formula; case; theory; remark; result
atomic chlorine overlayer on the Si/Ti-terminated (131) surface of C54-phase TiSi₂ (a < b < c setting); surface cell area 1.11 nm²; harmonic free energies on r2SCAN+rVV10//rev-vdW-DF2; "not checked against measurements; rough, and ignores reactions; a lower bound, as no denser layer was counted"; "coverage in equilibrium with 10 Pa of Cl₂ at 200 °C 10.9 per nm²; coverage in equilibrium with 10 Pa of Cl₂ at 300 °C 10.9 per nm²; coverage in equilibrium with 10 Pa of Cl₂ at 400 °C 10.0 per nm²"
adsorbed layer of atomic fluorine on NiSi(010) (Ni/Si-terminated, cell axes b < a < c); surface cell area 1.16 nm²; harmonic free energies on optB88-vdW//rev-vdW-DF2; "not checked against measurements; rough, and ignores reactions; a lower bound, as no denser layer was counted"; "coverage in equilibrium with 10 Pa of F₂ at 200 °C 14.7 per nm²; coverage in equilibrium with 10 Pa of F₂ at 300 °C 14.7 per nm²; coverage in equilibrium with 10 Pa of F₂ at 400 °C 14.7 per nm²"
surface-bound NH₃ on the mixed N/Ti-terminated (100) plane of TiN; surface cell area 1.07 nm²; harmonic free energies on r2SCAN+rVV10//rev-vdW-DF2; "not checked against measurements; rough, and ignores reactions"; "coverage in equilibrium with 10 Pa of NH₃ at 200 °C 0.0 per nm²; coverage in equilibrium with 10 Pa of NH₃ at 300 °C 0.0 per nm²; coverage in equilibrium with 10 Pa of NH₃ at 400 °C 0.0 per nm²"
platinum (111) substrate carrying an adsorbed layer of atomic chlorine; surface cell area 1.29 nm²; harmonic free energies on rev-vdW-DF2; rough, and ignores reactions; "coverage in equilibrium with 10 Pa of Cl₂ at 200 °C 7.8 per nm²; coverage in equilibrium with 10 Pa of Cl₂ at 300 °C 7.8 per nm²; coverage in equilibrium with 10 Pa of Cl₂ at 400 °C 7.8 per nm²"
an adlayer of atomic Br on Sc/Si-terminated ScSi(010) (axes c < a < b); 1.16 nm² cell; harmonic free energies on r2SCAN+rVV10//rev-vdW-DF2; "not checked against measurements; rough, and ignores reactions"; "coverage in equilibrium with 10 Pa of Br₂ at 200 °C 6.9 per nm²; coverage in equilibrium with 10 Pa of Br₂ at 300 °C 6.9 per nm²; coverage in equilibrium with 10 Pa of Br₂ at 400 °C 6.9 per nm²"
layer of F adatoms on Si-terminated ZrSi₂(021) (lattice parameters c < a < b); surface cell area 0.92 nm²; harmonic free energies on optB88-vdW//rev-vdW-DF2; "not checked against measurements; rough, and ignores reactions; a lower bound, as no denser layer was counted"; "coverage in equilibrium with 10 Pa of F₂ at 200 °C 18.6 per nm²; coverage in equilibrium with 10 Pa of F₂ at 300 °C 18.6 per nm²; coverage in equilibrium with 10 Pa of F₂ at 400 °C 18.6 per nm²"
Br overlayer of adatoms on Si-terminated Mo₅Si₃(110); surface cell area 1.01 nm²; harmonic free energies on rev-vdW-DF2; "not checked against measurements; rough, and ignores reactions"; "coverage in equilibrium with 10 Pa of Br₂ at 200 °C 8.0 per nm²; coverage in equilibrium with 10 Pa of Br₂ at 300 °C 7.0 per nm²; coverage in equilibrium with 10 Pa of Br₂ at 400 °C 7.0 per nm²"
PF₃ on Rh(111); surface cell area 1.01 nm²; harmonic free energies on RPBE//rev-vdW-DF2; rough, and ignores reactions; "coverage in equilibrium with 10 Pa of PF₃ at 200 °C 0.0 per nm²; coverage in equilibrium with 10 Pa of PF₃ at 300 °C 0.0 per nm²; coverage in equilibrium with 10 Pa of PF₃ at 400 °C 0.0 per nm²"
NH₃(ads) on tetragonal MoSi₂(112), Si termination; surface cell area 1.24 nm²; harmonic free energies on rev-vdW-DF2; "not checked against measurements; rough, and ignores reactions"; "coverage in equilibrium with 10 Pa of NH₃ at 200 °C 0.0 per nm²; coverage in equilibrium with 10 Pa of NH₃ at 300 °C 0.0 per nm²; coverage in equilibrium with 10 Pa of NH₃ at 400 °C 0.0 per nm²"
PF₃ adlayer on the Al-terminated NiAl (100) facet; surface cell area 1.0 nm²; harmonic free energies on r2SCAN+rVV10//rev-vdW-DF2; "not checked against measurements; rough, and ignores reactions; a lower bound, as no denser layer was counted"; "coverage in equilibrium with 10 Pa of PF₃ at 200 °C 3.0 per nm²; coverage in equilibrium with 10 Pa of PF₃ at 300 °C 3.0 per nm²; coverage in equilibrium with 10 Pa of PF₃ at 400 °C 3.0 per nm²"
an adlayer of PF3 on Ir(111); 1.03 nm² cell; harmonic free energies on r2SCAN+rVV10//rev-vdW-DF2; rough, and ignores reactions; "coverage in equilibrium with 10 Pa of PF₃ at 200 °C 3.9 per nm²; coverage in equilibrium with 10 Pa of PF₃ at 300 °C 3.9 per nm²; coverage in equilibrium with 10 Pa of PF₃ at 400 °C 3.9 per nm²"
adlayer of NH₃ on Si-terminated PtSi(011) (axes b < a < c); surface cell area 1.58 nm²; harmonic free energies on optB88-vdW//rev-vdW-DF2; "not checked against measurements; rough, and ignores reactions"; "coverage in equilibrium with 10 Pa of NH₃ at 200 °C 0.0 per nm²; coverage in equilibrium with 10 Pa of NH₃ at 300 °C 0.0 per nm²; coverage in equilibrium with 10 Pa of NH₃ at 400 °C 0.0 per nm²"